- La4ThAu2Bi [I4/mcm], neutral Bi vacancy defect (VBi), Bi-rich growth conditions: r²SCAN+rVV10 energy of formation 3.76 eV
- CsZn2AlTe4(010) surface [C222_1]: DD-RSH-CAM, as a correction to r²SCAN+rVV10 DD-RSH-CAM ionization potential 2.17 eV, E_vac − E_CBM (DD-RSH-CAM) -0.32 eV
- CuBe2GaTe4 [I-42m]: HSE06+D3 volume per atom 23.7 A^3/atom
- Sc4Zr3O12 [R3]: HSE06 (on a learned potential's structures, which DFT didn't relax again where its forces were small, with any size correction from that potential's own relaxations, and in HSE06's lattice) lowest barrier to long-range interstitial Cu migration with the HSE06 hybrid functional 3.91 eV
- Fe6O7 [P1]: r²SCAN+U+rVV10 E_f -1.49 eV atom⁻¹
- BaWO4 [P2_1/c]: r2SCAN volume per atom 14.8 A^3/atom
- USbSe [P4/nmm], (001) surface: r2SCAN (remark: on (001), next to Se and U) H2 dissociation barrier starting from the gas-phase molecule at the r2SCAN level 1.69 eV, H2 dissociation TS energy (r2SCAN) 1.69 eV, energy of dissociatively adsorbed H2 with adjacent fragments, using the r²SCAN functional 1.58 eV
- Al3SbBr6 [P6_3], Be on the Al site (BeAl): the study of a defect (r²SCAN+rVV10, along one configuration coordinate) room-temperature linewidth of the acceptor emission band 0.59 eV, Huang–Rhys parameter S of the defect center 36.6
- Ni4MnRe2As4TeO26 [P3]: r²SCAN+U+rVV10 computed energy band gap 2.48 eV
- Li3Zn2Be2Al3S10 [I-42d], (107) surface: r2SCAN (remark: may be polar) γ_surf 0.71 J m⁻²
- Ba5Pt2Ga2O5 [I4/mmm], (001) surface: PBEsol γ_surf 0.43 J m⁻²
- ordered RbSe0.25S0.75 [P31m]: r²SCAN+rVV10 volume per atom 34.9 A^3/atom
- Rb2ScInO4(10-12) surface [P-3m1]: r2SCAN (remark: about 0.8 eV less on a face of like energy) semilocal ionisation potential IP = E_vac − EV 4.76 eV, semilocal electron affinity χ = E_vac − EC 1.43 eV
- Li3LaN2 [I-42d]: HSE06 computed energy band gap 2.67 eV
- ordered AlAs0.2P0.8 [Cmc2_1], Si on the P site (SiP): r²SCAN+rVV10, against HSE06's band edges acceptor ionization energy 0.68 eV, ionization energy of the deepest defect level, measured from the nearer band edge 0.68 eV, acceptor PL peak energy 1.72 eV, defect capture barrier Eb (classical) 3.68 eV
- La4Ir9Si2 [P-3m1]: r²SCAN+rVV10 volume per atom 18.0 A^3/atom
- Lu2Tc3In [P6_3/mmc]: r2SCAN E_f -0.28 eV atom⁻¹
- Sc2GaTe [I4_1/amd]: r2SCAN E_f -1.02 eV atom⁻¹
- CuAl(021) surface [Pnma]: r2SCAN E_vac − EF 4.48 eV
- Ba24AgN8F23 [Cm]: r²SCANh computed energy gap including spin-orbit interaction 1.87 eV, ρ 5.10 g/cm3, formation energy with respect to competing phases 58 meV per atom
- Sr3InN3 [P6_3/m]: G0W0 from r²SCAN (with r²SCAN's spin-orbit coupling added) computed smallest direct gap from G0W0 with spin-orbit coupling 1.22 eV, computed energy difference between the lowest direct and fundamental quasiparticle gaps (G₀W₀ including spin–orbit coupling) 0.16 eV
- Fr2Au(01-12) surface [P-3m1]: r²SCAN+rVV10 E_vac − EF 1.90 eV
- Ba3SrAg8Si4S16 [P222]: a fit to the RPA's screening (on r²SCAN's bands) range-separation parameter 1.28 Å⁻¹
- LaCeN3 [Cmcm]: r2SCAN magnetization M 0.00 μB/atom
- LaB3N [I4/mmm]: r2SCAN E_f -0.93 eV atom⁻¹
- W2ReGa [P4/nmm]: r2SCAN volume per atom 15.1 A^3/atom
- Ca3Pb3Bi6Te16 [R-3m]: r²SCAN+rVV10 ρ 7.01 g/cm3, formation energy with respect to competing phases 59 meV per atom, cohesive energy of the solid 3.15 eV atom⁻¹, density of states at the Fermi level 0.50 per eV per atom
- ordered Ge0.5Si0.5 [R-3m]: r2SCAN shear modulus μ 63 GPa, modulus of elasticity in tension 151 GPa
- NH4TlGe2Cl6 [P2_1]: r²SCAN+rVV10 ρ 3.35 g/cm3, cohesive energy of the solid 3.22 eV atom⁻¹
- Tl2Ge5S6 [P21/c]: HSE06 computed Eg^dir 1.29 eV
- Ba2CeCdO5 [Ima2]: r2SCAN magnetization M 0.00 μB/atom
- Hf3TaPb2B6 [P3m1]: r2SCAN E_f -0.70 eV atom⁻¹